Computed values

We ran DFT-r2SCAN on columbite-type ZnV₂O₆ and found that its energy spacing of the two uppermost valence bands is 0.00 eV.

When tetragonal Hf₃FeRu₂ in P4/mmm is calculated with DFT-r2SCAN, the N_5d(E_F) of Hf in states/(eV·Hf atom) is 0.19, the N_3d(E_F) of Fe in states/(eV·Fe atom) is 0.27 and the N_4d(E_F) of Ru in states/(eV·Ru atom) is 0.13.

When rhombohedral CrV₂MoO₆ in R3 is calculated with r²SCAN+U shifted to the HSE06 gap, the long-wavelength index of refraction is 2.41, the high-frequency relative permittivity is 5.83, the refractive index at 589 nm is 2.64, the Δn (long-wavelength limit) is 0.056, the birefringence Δn at 589 nm is 0.066 and the direct absorption onset at α = 1 μm⁻¹ is 2.39 eV.

When monoclinic Y₆SiSe₅ in C2/m is calculated with DFT-r2SCAN, the real permittivity ε′ at 633 nm is 1.1 and the ε_2 at 633 nm is 2.1.

We ran DFT-r2SCAN on trigonal AgIn(BF₄)₂ in P-3 and found that its shear elastic modulus is 3.7 GPa, its elastic modulus (E) is 10.2 GPa, its Poisson ratio (ν) is 0.36, its mass density is 3.66 g cm⁻³, its bulk modulus −V(∂P/∂V) is 11.8 GPa and its universal anisotropy index (5G_V/G_R + K_V/K_R − 6) is 2.0.

When monoclinic SrYAlS₄ in P2₁/m is calculated with DFT-r2SCAN, the energy above the ground-state hull is 67 meV/atom, the E_coh per atom is 5.06 eV per atom and the mass density is 3.33 g cm⁻³.

We ran DFT-r2SCAN on hexagonal Hf₃Co₂Ni₃ in P-62m and found that its magnetic moment per atom is 0.00 μB per atom.

We ran DFT-r2SCAN on tetragonal Mg₂TiGa in P4/mmm and found that its dip position in the reflection spectrum is 390 nm and its reflectivity at the dip wavelength is 43 %.

We ran DFT-r2SCAN on CaPtSb in P-6m2 and found that its spectral extent of optical hyperbolicity is 0.02 eV and its average imaginary part of the interband relative permittivity (800–2500 nm) is 9.7.

When tetragonal W₂AlSi in P4mm is calculated with DFT-r2SCAN, the absorption cross section per unit volume of a small sphere in water from 400 to 700 nm is 6.8 μm²/μm³ and the absorption cross section per unit volume of a small sphere in water from 700 to 1350 nm is 3.3 μm²/μm³.

When monoclinic Mg₂RhAu₃ in Pm is calculated with DFT-r2SCAN, the real permittivity ε′ at 633 nm is -6.0 and the ε_2 at 633 nm is 19.

When triclinic C₇H₈AgN₅O₃ in P-1 is calculated with r²SCAN+rVV10 shifted to the HSE06 gap, the index of refraction at 46° to the a-axis for a wavelength of 589 nm is 1.65, the refractive index at 589 nm in a direction 24° from the b axis is 1.88 and the refractive index at 38° from [001] at a wavelength of 589 nm is 2.02.

When tetragonal Rh₂GaSi in P4/mmm is calculated with DFT-r2SCAN, the N_4d(E_F) of Rh in states/(eV·Rh atom) is 0.36, the N_4s(E_F) of Ga in states/(eV·Ga atom) is 0.065, the N_4p(E_F) of Ga in states/(eV·Ga atom) is 0.14 and the N_3p(E_F) of Si in states/(eV·Si atom) is 0.17.

We ran DFT-r2SCAN on tetragonal SrMnCoAs₂ in I-4m2 and found that its max. atomic-sphere spin moment m_s is 3.61 μB.

We ran DFT-r2SCAN on tetragonal SrLa₂Au₃ in P4/mmm and found that its d_NN(La–Au) is 3.17 Å and its d_NN(Sr–Au) is 3.41 Å.

We ran r²SCAN+rVV10 on trigonal RbUTaS₆ in P312 and found that its m_h* (ab plane) is 1.3 m₀ and its hole effective mass along the c axis is 1.7 m₀.

We ran DFT-r2SCAN on Zn2Al2S5 in P21 and found that its formation energy per atom is -1.14 eV per atom.

When orthorhombic K₂LiCaI₅ in Cmc2₁ is calculated with r²SCAN+rVV10, the cell volume per atom is 37.7 Å3/atom.

When CsMoF7 in Pa-3 is calculated with DFT-r2SCAN, the formation energy per atom is -2.86 eV per atom.

When monoclinic KLiNpSe₃ in P2₁/m is calculated with r²SCAN+rVV10 shifted to the HSE06 gap, the computed optical absorption onset relative to E_g is 0.32 eV, the direct absorption onset at α = 10 μm⁻¹ is 2.65 eV, the α_dir(589 nm) is 0.00 per μm and the ideal solar cell efficiency for a 0.5 μm thick absorber with direct absorption only is 12.9 %.

We ran DFT-HSE06 on NpS4Cl4 in C2/m and found that its computed lowest direct bandgap is 0.96 eV.

We ran r²SCAN+rVV10 on monoclinic CuI₂Cl in P2₁/m and found that its Cu 3d electron count per atom (filled states) is 9.8, its Cu 3d-band center vs. VBM (occupied states) is -1.31 eV, its I 5p electron count per atom (filled states) is 5.0, its I 5p-band center vs. VBM (occupied states) is -3.10 eV, its Cl 3p electron count per atom (filled states) is 5.6 and its Cl 3p-band center vs. VBM (occupied states) is -3.76 eV.

When trigonal HfTeS in P3m1 is calculated with r²SCAN+rVV10, the CIELAB lightness L* is 73, the a* (CIELAB colour) is 2, the b* is 23 and the CIELAB chroma C* is 23.

When Cd2P3Cl in C2/c is calculated with DFT-r2SCAN, the EFG tensor eigenvalue V_zz for Cd is -15.7 ×10²¹ V/m², the EFG asymmetry (Cd) is 0.83, the EFG tensor eigenvalue V_zz for Cl is -6.56 ×10²¹ V/m², the EFG asymmetry (Cl) is 0.01, the magnitude of e²qQ/h at the Cl site is 13.0 MHz and the position of the highest-frequency peak in the chlorine NQR spectrum is 6.48 MHz.

When 6H-SrMnO₃ in P6₃/mmc is calculated with r²SCAN+U, the Bader volume averaged over Sr sites is 15.3 Å3, the Bader volume averaged over Mn sites is 6.4 Å3 and the Bader volume averaged over O sites is 11.7 Å3.

We ran DFT-r2SCAN on orthorhombic Nb₄Mn₃Ru in Pmmm and found that its ω_p is 4.73 eV, its root mean square (RMS) electron velocity on the Fermi surface is 5.97 ×10⁵ m/s, its ρ_0 × λ is 13.4 ×10⁻¹⁶ Ω m², its smallest intraband plasma frequency is 4.09 eV, its Drude plasma energy (maximum over directions) is 5.04 eV and its electrical resistivity times electron mean free path (ρ·λ) for transport along the best axis is 11.8 ×10⁻¹⁶ Ω m².

We ran DFT-r2SCAN on Sc9Al3O2 in P-3m1 and found that its formation energy per atom is -1.18 eV per atom.

When orthorhombic Tm(OH)₂Cl in Pnma is calculated with DFT-HSE06 (remark: 4f levels left out), the computed lowest direct bandgap is 6.31 eV.

When triclinic Nb₃Ir₂Se₁₀ in P-1 is calculated with r²SCAN+rVV10, the Bader volume averaged over Ir sites is 17.1 Å3, the Bader volume averaged over Nb sites is 13.1 Å3 and the Bader volume averaged over Se sites is 25.8 Å3.

When monoclinic AgPtTe₄ in C2/m is calculated with r²SCAN+rVV10, the EFG tensor eigenvalue V_zz for Ag is -4.56 ×10²¹ V/m² and the EFG asymmetry (Ag) is 0.07.

We ran r²SCAN+rVV10 on CaMg2BiAs in P3m1 and found that its computed slope of the minimum direct gap vs. ln(V/V_0) is -3.48 eV and its bulk modulus −V(∂P/∂V) is 46.7 GPa.

When tetragonal Sc₂CoGaC in P4/mmm is calculated with DFT-r2SCAN, the density of states at the Fermi level is 0.49 per eV per atom.